{"formula": "Mg4O5Sn", "sg": "No. 166", "case": "constrained to the Mg4ZnO5 lattice", "xc": "PBE", "effective mass of electrons [m_0]": 0.62}
{"formula": "AuCu", "sg": "No. 221", "case": "constrained to the CuZn lattice", "xc": "PBE+D3(BJ)+SOC", "density of states within about 0.2 eV of the Fermi energy [states/eV per atom]": 0.267, "avg. Fermi velocity vF [10⁵ m/s]": 12.57}